Simulation summary

BaAgBi in P63/mmc, P substituting for Bi, 1 in 8
functional: r2SCAN
a: 4.922 Å
c: 9.316 Å
average of the 3 shortest interatomic distances from the doping site: 2.580 Å
atomic volume change ΔΩ/Ω_0: -2.618 %